amorphous Ga-Zn oxide (Ga:Zn = 1:1), Zn atom (bonded to 4 O at 1.95 to 2.11 Å), defect-free, quenched sample 6 by LAK on r2SCAN geometries (remark: such values missed their lab check; a learned potential made the glass) -> ⁶⁷Zn quadrupolar coupling constant C_Q 35.8 MHz
amorphous In-Zn oxide (In:Zn = 1:2), Zn atom (bonded to 4 O; 3.96 Å from the defect) at an O vacancy holding one H (charge -1; as H on metal; the missing O was bonded to 2 In and 2 Zn; nearest metals Zn at 1.9 Å, In at 1.9 Å, Zn at 2.4 Å, In at 2.6 Å and Zn at 3.0 Å) by HSE06 on r2SCAN geometries (remark: such values missed their lab check; a learned potential made the glass; it may ionize in a larger cell; metals trap two of the electrons, and in HSE06 such forms are almost never as stable as charge +1) -> ⁶⁷Zn quadrupolar coupling constant C_Q 25.0 MHz
amorphous Ga-Zn oxide (Ga:Zn = 1:5), Zn atom (bonded to 4 O; 2.29 Å from the defect) at interstitial H (charge +1; as a hydroxyl; nearest metals Zn at 2.3 Å, Zn at 2.3 Å, Zn at 2.4 Å, Zn at 2.6 Å and Zn at 2.9 Å) by HSE06 on r2SCAN geometries (remark: such values missed their lab check; a learned potential made the glass) -> ⁶⁷Zn quadrupolar coupling constant C_Q -16.2 MHz
amorphous In-Zn oxide (In:Zn = 1:5), Zn atom (bonded to 5 O; to 4 O without the defect; 2.96 Å from the defect) at an O vacancy with one H 4.0 Å away (charge -1; as H on metal; the missing O was bonded to 4 Zn; the metals nearest to the vacant site are In at 1.9 Å, Zn at 2.0 Å, Zn at 2.0 Å, Zn at 2.0 Å and In at 3.2 Å) by HSE06 on r2SCAN geometries (remark: such values missed their lab check; a learned potential made the glass; it may ionize in a larger cell; metals trap two of the electrons, and in HSE06 such forms are almost never as stable as charge +1) -> ⁶⁷Zn quadrupolar coupling constant C_Q -16.3 MHz
amorphous Ga-Zn mixed oxide with a molar Ga-to-Zn ratio of 1:2, Zn atom (bonded to 4 O; 3.37 Å from the defect) at an O vacancy (charge 0; the missing O was bonded to 4 Zn; nearest metals Zn at 1.4 Å, Zn at 1.4 Å, Zn at 1.7 Å, Zn at 3.1 Å and Zn at 3.4 Å) by LAK on r2SCAN geometries (remark: such values missed their lab check; a learned potential made the glass) -> ⁶⁷Zn quadrupolar coupling constant C_Q 22.3 MHz
amorphous In-Zn mixed oxide with a molar In-to-Zn ratio of 1:3, Zn atom (bonded to 4 O; 3.38 Å from the defect) (the higher in coupling of 2 such) at interstitial H (charge -1; as H on metal; nearest metals Zn at 1.7 Å, Zn at 1.8 Å, Zn at 2.4 Å, Zn at 3.0 Å and Zn at 3.3 Å) by DFT (r2SCAN) (remark: such values missed their lab check; a learned potential made the glass; it may ionize in a larger cell; usually not the lowest form at this charge) -> ⁶⁷Zn quadrupolar coupling constant C_Q 37.3 MHz, asymmetry parameter of the nuclear quadrupole interaction 0.60
amorphous In-Zn mixed oxide with a molar In-to-Zn ratio of 1:1, Zn atom (bonded to 5 O; to 4 O without the defect; 2.43 Å from the defect) at interstitial H (charge -1; as a hydroxyl; nearest metals Zn at 2.4 Å, Zn at 2.5 Å, Zn at 2.8 Å, Zn at 2.8 Å and Zn at 2.8 Å) by HSE06 on r2SCAN geometries (remark: such values missed their lab check; a learned potential made the glass; it may ionize in a larger cell; metals trap two of the electrons, and in HSE06 such forms are almost never as stable as charge +1) -> ⁶⁷Zn quadrupolar coupling constant C_Q -5.8 MHz
amorphous phase of In-Ga-Zn-O with 1:1:2 cation stoichiometry, Zn atom (bonded to 5 O at 2.02 to 2.31 Å), melt-quench model no. 8, without defects by LAK on r2SCAN geometries (remark: such values missed their lab check; a learned potential made the glass) -> ⁶⁷Zn quadrupolar coupling constant C_Q 23.2 MHz
amorphous In-Ga-Zn oxide (In:Ga:Zn = 2:1:3), Zn atom (bonded to 4 O; 3.60 Å from the defect) at an O vacancy holding one H (charge -1; as H on metal; the missing O was bonded to 3 In and 1 Zn; nearest metals In at 2.0 Å, Zn at 2.4 Å, In at 2.4 Å, In at 2.5 Å and Zn at 2.9 Å) by DFT (r2SCAN) (remark: such values missed their lab check; a learned potential made the glass; metals trap two of the electrons, and in HSE06 such forms are almost never as stable as charge +1; includes a lasting rearrangement of the glass; the sign means little, as η is near 1) -> ⁶⁷Zn quadrupolar coupling constant C_Q 18.0 MHz, asymmetry parameter of the nuclear quadrupole interaction 1
amorphous phase of In-Ga-Zn-O with 1:3:6 cation stoichiometry, Zn atom (bonded to 4 O; to 5 O without the defect; 3.52 Å from the defect) at an O vacancy holding one H (charge +1; as H on metal; the missing O was bonded to 1 Ga and 3 Zn; nearest metals Zn at 1.6 Å, Ga at 2.3 Å, Zn at 2.5 Å, Ga at 3.0 Å and Zn at 3.2 Å) by HSE06 on r2SCAN geometries (remark: such values missed their lab check; a learned potential made the glass) -> ⁶⁷Zn quadrupolar coupling constant C_Q 15.9 MHz